r2SCAN+rVV10 run on lone W adatom on the Zr-alloyed Cu(111) surface, with Zr in 25% of top-layer sites (remark: this method missed its lab check on metal adatoms; the adatom is metastable, as it's lower once it enters or rearranges the surface; the added element's arrangement is assumed) finished: adsorption energy from the free atom (negative if bound) = -4.342 eV